## monoclinic HfO2, Be-on-Hf substitution, μ_tot(q = 0) = 0 μB, μ_tot(q = -1) = 1 μB, q = -1 in a metastable atomic configuration
HISS + one-dimensional multiphonon theory with HSE06 coupling results
remark: it has rearranged away from the named sites; the same atoms are lower as another defect; a lower electronic state was found; one charge is never the lowest (negative U); the carrier changes its orbital on the way; one vibration describes it poorly; from an extrapolated curve; such values missed their lab check badly, and real capture can be far faster
electron capture cross section by direct multiphonon emission at 300 K for the defect in charge state 0: 3.3e-17 cm²